Computed values

Compound; Space group; Case; Theory; Remark; Surface energy σ [J/m²]
LaRh2SbAs; P4/nmm; (100) surface, 8.8 Å film; PET-OMat-S (machine-learned potential); -; 0.94
L12 AgCu3; Pm-3m; (111) surface, 8.6 Å film; r2SCAN+rVV10; doubtful: it includes the strain energy of another functional's geometry; 1.52
Ta5Pd; P4/mmm; (110) surface, 9.3 Å film; r2SCAN+rVV10; -; 2.82
indium vanadium oxide (In2VO5); Cmcm, #63; (001) slab, 5.1 Å thick; DFT-HSE06; doubtful: it includes the strain energy of another functional's geometry; 1.20